Calculations on Tl impurity at the Σ9 (221)[1-10] symmetric tilt grain boundary in face-centered cubic Au (areal solute density 1/0.77 nm⁻²) with RPBE (remark: the same calculation in r2SCAN missed its lab check) yield a min E_seg vs. substitutional solute in bulk Au (E_seg < 0: segregation favored) of -0.38 eV.